S at the (10-12)[1-210] symmetric tilt boundary in hexagonal close-packed Ru, 1.46 solute atoms per nm² by GGA-PBEsol (remark: the same calculation in r2SCAN missed its lab check) => segregation energy at the most favorable segregation site, referenced to the lowest-energy bulk Ru site (negative means segregation is favorable) -1.52 eV